First-principles data

1. zinc-blende GaP in F-43m, Si on Ga's site next to Si on Ga's site, charge +1, spin 1/2, about C2v symmetry, nucleus: Ga with 4 P at 2.36 to 2.37 Å, 6.69 Å from the atom with the most spin, mean of 2 alike: DD-PBE0 on HSE06 geometries (remark: the isotropic part lacks core polarization) gallium-69 contact hyperfine constant 10.1 MHz, anisotropic part (A∥ − a_iso)/2 of the ⁶⁹Ga hyperfine interaction 0.19 MHz
2. alpha-GaN, Ag interstitial defect, charge +2, spin 1/2, about Cs symmetry, nucleus: Ga with 4 N at 1.90 to 2.01 Å and 1 Ag at 2.57 Å, 2.01 Å from the atom with the most spin, mean of 2 alike: DD-PBE0 on HSE06 geometries (remark: the isotropic part lacks core polarization) gallium-69 contact hyperfine constant -73.3 MHz, anisotropic part (A∥ − a_iso)/2 of the ⁶⁹Ga hyperfine interaction -1.40 MHz
3. β-Ga₂O₃ in C2/m, monoclinic, Si–C defect pair (Si_Ga–C_O), charge 0, spin 1/2, on the Ga site with 4 O at a mean 1.84 Å and the O site with 3 Ga at a mean 1.87 Å, about C1 symmetry, nucleus: Ga with 1 C at 1.94 Å and 5 O at 1.98 to 2.20 Å, 1.94 Å from the atom with the most spin: hybrid DFT (HSE06) (remark: the isotropic part lacks core polarization) gallium-69 contact hyperfine constant -198 MHz, anisotropic part (A∥ − a_iso)/2 of the ⁶⁹Ga hyperfine interaction 4.83 MHz
4. zinc-blende GaAs in F-43m, interstitial Pt, charge +1, spin 1/2, about C1 symmetry, nucleus: Ga with 4 As at 2.44 to 2.46 Å, 2.44 Å from the atom with the most spin: hybrid DFT (HSE06) (remark: the isotropic part lacks core polarization) gallium-69 contact hyperfine constant -44.5 MHz, anisotropic part (A∥ − a_iso)/2 of the ⁶⁹Ga hyperfine interaction -1.51 MHz